DFT results

Compound, Symmetry, System, Functional, Remark, Result
IGZO, "P2/m, no. 10", "Pt_Ga, with its cations ordered, net spin 1 μB at charge 0 and 0 μB at charge -1", r2SCAN, such values missed their lab check, "relaxation energy (charge 0, from the geometry of charge -1) 1.05 eV; Huang Rhys factor (charge 0, from the geometry of charge -1) 30; effective phonon energy (charge 0, along the 0/-1 configuration coordinate) 30 meV; relaxation energy (charge -1, from the geometry of charge 0) 0.97 eV; Huang Rhys factor (charge -1, from the geometry of charge 0) 36; effective phonon energy (charge -1, along the 0/-1 configuration coordinate) 22 meV"
diamond cubic silicon, -, "H_i, net spin 0 μB at charge +1 and 1 μB at charge 0", r2SCAN, one charge is never the lowest (negative U); such values missed their lab check, "relaxation energy (charge +1, from the geometry of charge 0) 0.04 eV; Huang Rhys factor (charge +1, from the geometry of charge 0) 1.0; effective phonon energy (charge +1, along the +1/0 configuration coordinate) 36 meV; relaxation energy (charge 0, from the geometry of charge +1) 0.03 eV; Huang Rhys factor (charge 0, from the geometry of charge +1) 0.97; effective phonon energy (charge 0, along the +1/0 configuration coordinate) 34 meV"
quartz (silica), "P3221, no. 154", "Os_Si, net spin 1 μB at charge +1 and 0 μB at charge 0", HSE06, the spin is unsure; such values missed their lab check, "relaxation energy (charge +1, from the geometry of charge 0) 1.11 eV; Huang Rhys factor (charge +1, from the geometry of charge 0) 37; effective phonon energy (charge +1, along the +1/0 configuration coordinate) 22 meV; relaxation energy (charge 0, from the geometry of charge +1) 1.15 eV; Huang Rhys factor (charge 0, from the geometry of charge +1) 32; effective phonon energy (charge 0, along the +1/0 configuration coordinate) 28 meV"
monoclinic hafnium oxide, -, "Mo_i, net spin 0 μB at charge 0 and 1 μB at charge -1, in a metastable form at charge 0", r2SCAN, a lower electronic state was found; such values missed their lab check, "relaxation energy (charge 0, from the geometry of charge -1) 1.01 eV; Huang Rhys factor (charge 0, from the geometry of charge -1) 34; effective phonon energy (charge 0, along the 0/-1 configuration coordinate) 24 meV; effective phonon energy (charge -1, along the 0/-1 configuration coordinate) 20 meV"
monoclinic ZrO2, P21/c, "Al on Zr's site, net spin 1 μB at charge 0 and 0 μB at charge -1", HISS, the same atoms are lower as another defect; such values missed their lab check, "relaxation energy (charge 0, from the geometry of charge -1) 1.57 eV; Huang Rhys factor (charge 0, from the geometry of charge -1) 38; effective phonon energy (charge 0, along the 0/-1 configuration coordinate) 38 meV; relaxation energy (charge -1, from the geometry of charge 0) 1.59 eV; Huang Rhys factor (charge -1, from the geometry of charge 0) 38; effective phonon energy (charge -1, along the 0/-1 configuration coordinate) 38 meV"
alpha-Al2O3, R-3c, "P on Al's site, net spin 1 μB at charge -1 and 0 μB at charge -2", r2SCAN, such values missed their lab check, "relaxation energy (charge -1, from the geometry of charge -2) 1.80 eV; Huang Rhys factor (charge -1, from the geometry of charge -2) 36; effective phonon energy (charge -1, along the -1/-2 configuration coordinate) 44 meV; relaxation energy (charge -2, from the geometry of charge -1) 1.68 eV; Huang Rhys factor (charge -2, from the geometry of charge -1) 34; effective phonon energy (charge -2, along the -1/-2 configuration coordinate) 42 meV"
wurtzite gallium nitride, -, "Si_N, net spin 0 μB at charge +3 and 1 μB at charge +2", HSE06, it has rearranged away from the named sites; one charge is never the lowest (negative U); the same atoms are lower as another defect; such values missed their lab check, "relaxation energy (charge +3, from the geometry of charge +2) 0.63 eV; Huang Rhys factor (charge +3, from the geometry of charge +2) 23; effective phonon energy (charge +3, along the +3/+2 configuration coordinate) 22 meV; relaxation energy (charge +2, from the geometry of charge +3) 0.64 eV; Huang Rhys factor (charge +2, from the geometry of charge +3) 23; effective phonon energy (charge +2, along the +3/+2 configuration coordinate) 23 meV"
4H-silicon carbide, -, "Au_i, net spin 1 μB at charge 0 and 0 μB at charge -1, in a metastable form at charge 0", HISS, one charge is never the lowest (negative U); such values missed their lab check, "relaxation energy (charge 0, from the geometry of charge -1) 0.52 eV; Huang Rhys factor (charge 0, from the geometry of charge -1) 12; effective phonon energy (charge 0, along the 0/-1 configuration coordinate) 38 meV; relaxation energy (charge -1, from the geometry of charge 0) 0.49 eV; Huang Rhys factor (charge -1, from the geometry of charge 0) 11; effective phonon energy (charge -1, along the 0/-1 configuration coordinate) 40 meV"